r2SCAN run on carbon (C) [Fd-3m, cubic], in uniaxial strain normal to (110), lateral lattice held finished: distance between the C-C neighbours that the load stretches most (at 0% tensile strain) = 1.541 Å, distance between the C-C neighbours that the load stretches most (at 1.2% tensile strain) = 1.553 Å, distance between the C-C neighbours that the load stretches most (at 3% tensile strain) = 1.571 Å, distance between the C-C neighbours that the load stretches most (at 6% tensile strain) = 1.602 Å, distance between the C-C neighbours that the load stretches most (at 9% tensile strain) = 1.636 Å, distance between the C-C neighbours that the load stretches most (at 12% tensile strain) = 1.670 Å
rev-vdW-DF2//r2SCAN+rVV10 run on Rh(111) clean surface, reaction Cu(acac)2 → Cu(acac)* + acac* (dissociative adsorption), 0.99 nm² cell (remark: not checked against measurements; its electronic state is in doubt; r2SCAN+rVV10's magnetism here may be an artefact) finished: reaction energy (from the separated reactants to the product) = -2.97 eV
r2SCAN+rVV10 run on Si(100)-(2×1), with one Cl on each dimer atom, N atom (bonded to 3 C; one of 2 alike) of intact adsorbed 1,3-dimethylimidazol-2-ylidene, coverage 0.85 per nm² (remark: a bond of the surface opens) finished: shortest bond length N-C = 1.35 Å, longest bond length N-C = 1.44 Å, height above the adsorbate-free surface's top heavy atom = 0.4 Å
r2SCAN on HSE06 geometries run on zinc-blende SiGe [F-43m, cubic], Si_{i} defect, an ordered alloy, charge -1, spin 1/2, about C1 symmetry, nucleus: Ge with 2 Ge at 2.39 to 2.59 Å and 2 Si at 2.53 to 2.55 Å, part of the defect and with the most spin (remark: the state is in doubt; probably depends on the cell's size; the isotropic part lacks core polarization) finished: isotropic ⁷³Ge hyperfine coupling a = 0.45 MHz, axial ⁷³Ge hyperfine coupling b (A∥ = a + 2b) = -8.40 MHz
RPBE ΔSCF on r2SCAN+rVV10 geometries run on pristine Ru(0001), C atom (in C12H10Mo; bonded to H, 2 C and Mo, and to Ru of the surface) of reacted Mo(C6H6)2 (split into C12H10Mo (on Ru) and 2 × H (on Ru)), coverage 0.99 per nm² (remark: not checked against measurements; other products may be lower) finished: core-level C 1s binding-energy shift (relative to C bonded to H, 2 C and Mo in gaseous Mo(C6H6)2, after adding the adsorbate-free surface's work function) = -0.86 eV
r2SCAN-D4//ωB97X-D3(BJ) run on the gas-phase abstraction CoCl2 + H → CoCl + HCl (remark: the same calculation in ωB97M-V missed its lab check on transition metals' reaction enthalpies) finished: reaction enthalpy at 298 K = -15.7 kJ/mol
HSE06 ΔSCF on r2SCAN+rVV10 geometries run on α-cristobalite SiO2(101) with 4.9 single silanols per nm², Hf atom (in Cl3H3HfO4Ta; bonded to 2 O and 3 Cl, and to O of the surface) of the adsorbed product of the step Ta-O-H* + HfCl4 → Ta-O-HfCl3* + HCl (earlier: TaCl5 binds at O-H and loses Cl as HCl, then H2O replaces the grafted group's Cl with OH, releasing HCl (four times)), coverage 0.61 per nm² (remark: not checked against measurements; the product may have lower forms; less sure for a transition metal in a compound) finished: core-level Hf 4f7/2 binding-energy shift (relative to Hf bonded to 4 Cl in gaseous HfCl4) = -1.36 eV
harmonic transition-state theory on optB88-vdW//rev-vdW-DF2 run on reaction Ti(N(CH3)2)* → Ti(CH3NCH2)* + H* on Si-terminated C54-TiSi2(111) (remark: the same calculation in rev-vdW-DF2 missed its lab check on barriers; the barrier may be too low, as DFT didn't follow the whole path) finished: log10 of the forward rate constant in s⁻¹ (200 °C) = 2.1, log10 of the forward rate constant in s⁻¹ (300 °C) = 3.9, log10 of the forward rate constant in s⁻¹ (400 °C) = 5.2, log10 of the backward rate constant in s⁻¹ (300 °C, per site at unit coverages) = 8.3
transition-state theory on optB88-vdW//r2SCAN+rVV10 (no better than guessing on published processes) run on bare Pt(111) as against amorphous HfO2 with 6.7 × 10¹⁴ OH/cm², initial uptake of MoO2Cl2 after the inhibitor acetylacetone (enol) (100 Pa; a layer with a one-molecule gap in each cell wherever it stays), precursor at 10 Pa (remark: r2SCAN+rVV10 missed its lab check on sticking probabilities; first steps on ideal surfaces, not a film's selectivity; one patch of a glass that a learned potential made; the limits are for a further step that takes 1 s or no time; this approach missed its lab check on selectivity; uptake on HfO2 is rough; uptake on Pt(111) may be too low) finished: lower limit of log10 of the uptake rate on Pt(111) over that on HfO2 (250 °C) = -2.6, upper limit of log10 of the uptake rate on Pt(111) over that on HfO2 (250 °C) = 0.0
r2SCAN+rVV10 run on wurtzite Al0.67Sc0.33N(0001) film sandwiched between Co-terminated CoAl(001) electrodes under short-circuit conditions, 8 cation planes thick, ordered alloy with zigzag chains of the rarer cation, CsCl-type CoAl strained to fit the film, abrupt single-domain model, planes counted from the interface that the polarization points away from (remark: not checked against measurements) finished: out-of-plane polar cation-anion offset in cation plane 1 = 0.43 Å, out-of-plane polar cation-anion offset in cation plane 2 = 0.46 Å, out-of-plane polar cation-anion offset in cation plane 3 = 0.46 Å, out-of-plane polar cation-anion offset in cation plane 4 = 0.46 Å, out-of-plane polar cation-anion offset in cation plane 5 = 0.46 Å, out-of-plane polar cation-anion offset in cation plane 6 = 0.46 Å
transition-state theory on r2SCAN+rVV10 run on Pt(111) clean surface, reaction MoO2Cl* → MoO2* + Cl* (further dissociation; following MoO2Cl2 → MoO2Cl* + Cl*; the grafted Mo is bonded to three Pt of the surface), 1.07 nm² cell (remark: not checked against measurements; its electronic state is in doubt) finished: log10 of the rate constant of crossing the barrier in s⁻¹ (100 °C) = 3.4, log10 of the rate constant of crossing the barrier in s⁻¹ (200 °C) = 5.4, log10 of the rate constant of crossing the barrier in s⁻¹ (300 °C) = 6.7, log10 of the rate constant of crossing the barrier in s⁻¹ (400 °C) = 7.6
HSE06-D3(BJ)//r2SCAN+rVV10 run on bare amorphous Al2O3 surface, tetrakis(ethylmethylamido)hafnium adsorbed, 1.11 nm² cell (remark: not checked against measurements; crowded by its periodic images; includes a rearrangement of the surface; one patch of a glass that a learned potential made) finished: molecular adsorption energy (negative if bound) = -4.66 eV
LDA on PBEsol geometries run on Al2Ti [Cmmm, orthorhombic], randomly distributed Ti_Al substitutional defects, 6.2 per 100 lattice sites, or 9% of the Al sites (remark: run without spin, though such a defect may be magnetic) finished: density of states at the Fermi level = 0.67 states/(eV atom)
r2SCAN run on InGaZnO4 (amorphous), O atom (bonded to 2 In and 2 Zn; 3.82 Å from the defect) at interstitial H (charge +1; as a hydroxyl; nearest metals Zn at 2.4 Å, Zn at 2.5 Å, Zn at 2.6 Å, In at 2.7 Å and Zn at 2.9 Å) (remark: not checked against measurements; a learned potential made the glass; includes a lasting rearrangement of the glass; without the cell's charged background, about 0.2 eV higher per unit of positive charge; with the core hole its sign may differ) finished: initial-state O 1s binding-energy shift (relative to its element's mean in the defect-free film) = -0.29 eV, initial-state O 1s binding-energy shift (relative to the same atom without the defect) = -0.44 eV
r2SCAN (VASP) run on Al [Fm-3m], interstitial H at the coherent twin boundary on (111), relative to its lowest site in the bulk (remark: not checked against measurements) finished: site energy (0.5 Å from the fault's middle, beside 3 Al) = -0.021 eV, site energy (1.7 Å from the fault's middle, beside 4 Al) = 0.010 eV, site energy (2.9 Å from the fault's middle, beside 4 Al) = -0.018 eV, site energy (4.0 Å from the fault's middle, beside 4 Al) = -0.009 eV, site energy (8.1 Å from the fault's middle, beside 6 Al) = 0.105 eV
PBE0-D3(BJ)//ωB97X-D3(BJ) run on the gas-phase ion-pair formation e⁻ + Rh(thd)(CO)2 → Rh(thd)(CO)⁻ + CO⁺ + e⁻, thd: 2,2,6,6-tetramethyl-3,5-heptanedionato (remark: not checked against measurements) finished: thermochemical threshold energy at 0 K = 14.72 eV
a collision-limit estimate on PBE0-D3(BJ) run on gas-phase reaction TeCl(NMe2) → TeCl + NMe2 (remark: not checked against measurements; spin-orbit coupling is treated only roughly) finished: log10 of an upper bound on the high-pressure rate constant in s⁻¹ (200 °C) = -2.1, log10 of an upper bound on the high-pressure rate constant in s⁻¹ (300 °C) = 1.4, log10 of an upper bound on the high-pressure rate constant in s⁻¹ (400 °C) = 3.9
HISS run on nitrogen substituting for oxygen in amorphous indium gallium zinc oxide (In:Ga:Zn = 2:3:1), at an O site originally bonded to Ga at 1.86 Å, Zn at 2.05 Å, In at 2.10 Å, In at 2.30 Å (remark: a learned potential made the glass; not checked against measurements, and a related check on crystals missed; one site in one model) finished: reaction energy of filling the O vacancy (negative if favourable) (from ½N2, charge 0 when empty and -1 when filled, Fermi level at the conduction band minimum) = -0.21 eV, reaction energy of filling the O vacancy (negative if favourable) (from ½N2, charge +2 when empty and -1 when filled, Fermi level at the conduction band minimum) = -0.13 eV
ωB97M-V//r2SCAN+rVV10 run on Zr(NMe2)4 adsorbed on bare monoclinic ZrO2(-111), coverage 0.75 per nm², intact (remark: not checked against measurements; at best metastable, as a reacted form is lower in r2SCAN+rVV10) finished: adsorption energy (negative if bound) = -4.07 eV
r2SCAN+rVV10 run on hydrogenated amorphous silicon nitride (SiN:H) with 20% H (modelled as Si44N62H26), reaction Si-N + H2O → Si-OH + H-N of one molecule with one Si-N bond, at one 1.79 Å bond picked for a low transition state and for a low product, with the attacked Si bonded to 1 H and 3 N, and the leaving N to 1 H and 2 Si at angles of 109° and 136° to the bond (remark: barely checked against measurements; the glass is a bond-switching model; probably about 0.2 eV too low, to judge by coupled cluster on molecules) finished: activation barrier (from the molecule's lowest state beside the bond) = 0.65 eV
ωB97M-V/SMD//B3LYP-D4 with 12 explicit outer waters run on aqueous [LaCl(H2O)7]²⁺, square antiprismatic, singlet (remark: a species may have a lower form) finished: total intrinsic atomic orbital charge on the outer waters = 0.56 e
PBEsol on HSE06 geometries run on 4H-carborundum [P6_3mc, hexagonal], Ti_{Si}-V_{C}, 4H polytype, charge +1, spin 1/2, on the hexagonal site of C and the quasi-cubic site of Si, about Cs symmetry, nucleus: Si with 3 C at 1.85 to 1.88 Å, 3.0 Å from the atom with the most spin, mean of 2 alike (remark: the isotropic part lacks core polarization) finished: isotropic ²⁹Si hyperfine coupling a = -24.4 MHz, axial ²⁹Si hyperfine coupling b (A∥ = a + 2b) = -6.46 MHz
PBE0-D3(BJ)//ωB97X-D3(BJ) run on intermediate of the gas-phase protolysis Mo(CH2CHCH2)Cp(CO)2 + HCl → MoCpCl(CO)2 + CH3CHCH2, singlet, whose only reacting bonds are the old Mo-C and the new H-C (remark: not checked against measurements) finished: enthalpy at 298 K relative to the separated reactants = 86.7 kJ/mol
B3LYP-D4/C-PCM run on first intermediate in the aqueous cleavage of the Si-O bond of Si(OSiH3)(OH)2-OSiH3 (a cluster model of SiO2) by HF with acetic acid, 3 further explicit waters, etchant at 1 mol/L, its parts already together, associative path; at this point: adduct finished: Si-O distance (bond to the leaving group) = 1.784 Å, Si-F distance (new bond) = 1.714 Å, angle between the new bond and the bond to the leaving group = 179 degrees